According to r²SCAN+rVV10, a neutral Sn vacancy in SnZrO3 (R-3) (40-atom cell, from the pure elements) has an E_form of 3.96 eV. According to MACE-MPA-0 (machine-learned potential), a neutral oxygen vacancy (V(O)) (site 5 of 8) in Mg3In2SnO8 (Cm, #8) (supercell size: 28 atoms, reference: pure elements) has an E_form of 4.40 eV. According to HSE, neutral helium in an interstitial position (He(i)) in La2MoO6 (P2_1/c, #14) (supercell size: 36 atoms, reference: pure elements) has an E_form of 0.30 eV. According to r²SCAN, a neutral aluminum vacancy (V(Al)) (site 2 of 4) in Rh2Ni5Al7 (P2/m, #10) (supercell size: 28 atoms, reference: pure elements) has an E_form of 2.74 eV.